An O atom (bonded to 2 In and 1 Ga; 3.22 Å from the defect) at an O vacancy (charge +2; the missing O was bonded to 2 In and 1 Ga; nearest metals In at 2.3 Å, Ga at 2.9 Å, In at 3.0 Å, Ga at 3.7 Å and Ga at 3.8 Å) in non-crystalline InGaZnO4 was studied in LAK on r2SCAN geometries (remark: such values missed their lab check; a learned potential made the glass), where its oxygen-17 quadrupolar coupling C_Q equals 5.26 MHz.